Q: What does r2SCAN+rVV10 give for the band of the O-H stretch of hydrogen-bonded OH2 bonded to Mg (one mode per cell) at the reacting site before the step Mg-O-H* + Hf(NMe2)4 → Mg-O-Hf(NMe2)3* + HNMe2 (earlier: MgCp2 binds at O-H and loses Cp as CpH, then H2O replaces the grafted group's Cp with OH, releasing CpH) on α-cristobalite SiO2(101) with 4.9 single silanols per nm² (1.6 nm² cell) (remark: such values missed their lab check in r2SCAN+rVV10; other bonds also changed, which the equation doesn't show)?
A: The harmonic normal-mode frequency is 3255 cm^-1 and the ν̃_harm with H replaced by ²H is 2368 cm^-1.